Calculated properties

| Compound | Case | Theory | Remark | Share of the conduction band edge on F [%] | Spin splitting of the conduction band edge (minority minus majority) [eV] |
|---|---|---|---|---|---|
| 2H-stacked MoTe2 (P63/mmc) in which fluorine substitutes for 1% of the tellurium atoms (impurity density 2.6×10²⁰ cm⁻³) | no SOC, bulk layered, periodic neutral dopants at the undoped r2SCAN+rVV10 lattice constants, m site | r2SCAN on r2SCAN+rVV10 geometries | not checked against measurements; another form is close in energy, and other methods may prefer it | 0.3 | -0.001 |